Calculations on IrOCl₃ in P4₂/mnm with r2SCAN+rVV10 yield an O-site Vzz of 5.71 ×10²¹ V/m², an EFG asymmetry (O) of 0.01, a magnitude of the O quadrupole coupling constant of 3.54 MHz and a maximum oxygen nuclear quadrupole resonance (NQR) frequency of 1.06 MHz.
Calculations on CoSbTe in Pmn21 with r²SCAN yield a Co-site Vzz of -1.13 ×10²¹ V/m², an EFG asymmetry (Co) of 0.94, a magnitude of the Co quadrupole coupling constant of 11.5 MHz, a maximum cobalt nuclear quadrupole resonance (NQR) frequency of 2.24 MHz, a Sb-site Vzz of 30.0 ×10²¹ V/m² and an EFG asymmetry (Sb) of 0.10.
With r²SCAN, we obtain for SrAgZnF₆ in C2/c an Ag-site Vzz of -21.9 ×10²¹ V/m², an EFG asymmetry (Ag) of 0.18, a Sr-site Vzz of -4.78 ×10²¹ V/m², an EFG asymmetry (Sr) of 0.17, a magnitude of the Sr quadrupole coupling constant of 35.2 MHz and a maximum strontium nuclear quadrupole resonance (NQR) frequency of 5.86 MHz.
Calculations on Ti4CoN2 in Cmcm with r²SCAN yield a Co-site Vzz of 6.19 ×10²¹ V/m², an EFG asymmetry (Co) of 0.80, a magnitude of the Co quadrupole coupling constant of 62.9 MHz, a maximum cobalt nuclear quadrupole resonance (NQR) frequency of 12.6 MHz, a N-site Vzz of -0.14 ×10²¹ V/m² and an EFG asymmetry (N) of 0.51.
With r²SCAN, we obtain for CaAgIn5 in P4/mmm a Ca-site Vzz of 0.11 ×10²¹ V/m², an EFG asymmetry (Ca) of 0.00, a magnitude of the Ca quadrupole coupling constant of 0.107 MHz, a maximum calcium nuclear quadrupole resonance (NQR) frequency of 0.023 MHz, an Ag-site Vzz of 0.43 ×10²¹ V/m² and an EFG asymmetry (Ag) of 0.00.
Calculations on Pd15Sn4Bi in P4/mmm with r²SCAN yield a Bi-site Vzz of 8.60 ×10²¹ V/m², an EFG asymmetry (Bi) of 0.00, a magnitude of the Bi quadrupole coupling constant of 87.7 MHz and a maximum bismuth nuclear quadrupole resonance (NQR) frequency of 14.6 MHz.
With r²SCAN, we obtain for Hf₂Al₃Ge₂ in C2/m a Hf-site Vzz of -12.7 ×10²¹ V/m², an EFG asymmetry (Hf) of 0.09, a magnitude of the Hf quadrupole coupling constant of 1036 MHz, a maximum hafnium nuclear quadrupole resonance (NQR) frequency of 222 MHz, a Ge-site Vzz of 5.31 ×10²¹ V/m² and an EFG asymmetry (Ge) of 0.10.
Calculations on Cs₂Cr₂O₇ in C2/c with r²SCAN yield a Cs-site Vzz of -3.95 ×10²¹ V/m², an EFG asymmetry (Cs) of 1, a magnitude of the Cs quadrupole coupling constant of 0.328 MHz, a maximum cesium nuclear quadrupole resonance (NQR) frequency of 0.063 MHz, a Cr-site Vzz of 3.00 ×10²¹ V/m² and an EFG asymmetry (Cr) of 0.38.